DFT results

| compound | symmetry | system | theory | r2SCAN electron-phonon resistivity at 300 K in the lowest-resistivity direction, including any SOC correction [μΩ-cm] | r2SCAN electrical resistivity anisotropy ratio (max/min, including any SOC correction) | phonon-limited electrical resistivity at 77 K from the Ziman formula [μΩ-cm] | phonon-limited TCR at 300 K (r2SCAN, including any SOC correction) [% per K] | Drude relaxation time at 300 K (r2SCAN, with any spin-orbit correction) [fs] | ħω_p (r2SCAN, incl. any SOC correction) [eV] |
|---|---|---|---|---|---|---|---|---|---|
| Zr₂Ga | I4/mcm | spin-orbit: if heavy | r²SCAN | 26.47 | 1.90 | 6.42 | 0.357 | 7.5 | 4.10 |